{"compound": "single oxygen vacancy co-decorated with H and F near the amorphous HfO2/amorphous In3GaZn2O8 heterointerface", "system": "depth in a-In3GaZn2O8 = 0.5 Å, relative to interface 1", "method": "TASK", "remark": "one site in one model; the glass itself may hold the carrier; the same calculation in HSE06 missed its lab check", "+2/0 CTL referenced to the VBM of amorphous In3GaZn2O8 [eV]": 1.54}
{"compound": "V_O near the a-Al2O3/a-In3GaZn2O8 interface", "system": "depth in a-In3GaZn2O8 = 0.4 Å, relative to interface 1", "method": "DFT-HSE06", "remark": "one site in one model; one charge is only metastable; the glass itself may hold the carrier; a lower structure may be missing; this method missed its lab check", "+2/0 CTL referenced to the VBM of amorphous In3GaZn2O8 [eV]": 3.01}